Computed values

crystal & system & method & remark & result \\
\hline
InGaZnO4 in the amorphous phase & O atom (neighbours Ga at 1.77 Å (which has 4 O), Ga at 1.85 Å (4 O), Zn at 2.01 Å (4 O); 3.07 Å from the defect) at an O vacancy holding one H (charge +1; as H on metal; the missing O was bonded to 2 Ga and 1 Zn; nearest metals Ga at 1.8 Å, Zn at 1.8 Å, Ga at 2.9 Å, Zn at 3.8 Å and Ga at 3.9 Å) & LAK ΔSCF on r²SCAN geometries & not checked against measurements; a learned potential made the glass; without the cell's charged background, about 0.2 eV higher per unit of positive charge & O 1s core-level binding energy shift relative to the O average in the defect-free film 0.73 eV \\
amorphous HfO2 on an amorphous InGa3Zn2O8 substrate & O atom (bonded to 3 Hf at 2.02 to 2.29 Å; 2.1 Å from the defect's centre; 5.6 Å into the amorphous HfO2 from the interface) at an O vacancy (charge +2; 5.8 Å into the amorphous HfO2 from the interface) in a stack & PBEsol ΔSCF on HSE06 geometries & atoms' shifts narrowly missed their lab check; one small model of the interface & defect-induced shift in the O 1s binding energy of the same atom 0.51 eV; ΔE_B^initial(O 1s) vs. the same atom without the defect 0.54 eV; O 1s ΔBE, final-state part (with defect minus without, same atom) -0.03 eV \\